{"compound": "uncovered (111) face of iridium", "system": "surface Ir atom (bonded to 9 Ir, and to F of the adsorbate; level with the adsorbate-free surface's top heavy atom; one of 3 alike) beside intact adsorbed MoF6, coverage = 0.98/nm2", "method": "r2SCAN ΔSCF on r2SCAN+rVV10 geometries", "remark": "its lab check passed, but had no case like this; partly dissociated, with a bond stretched by over 18%", "core-level Ir 4f7/2 binding energy (from the Fermi level, calibrated to one measured line) [eV]": 60.70, "core-level Ir 4f7/2 binding-energy shift (relative to the substrate's own line) [eV]": -0.11, "initial-state part of the Ir 4f7/2 shift (relative to the substrate's own line) [eV]": -0.13, "final-state (screening) part of the Ir 4f7/2 shift (relative to the substrate's own line) [eV]": 0.02}